DFT results

Ba$_2$CuWO$_6$ (#87) by DFT (PBE) -> formation energy -2.26 eV per atom